When hcp Cu [P63/mmc] (+1% equibiaxial strain in (11-20)) is calculated with MEAM (force field), the energy relative to the unstrained cell is 1.680 meV/atom and the mean in-plane stress, positive in tension is 2.282 GPa.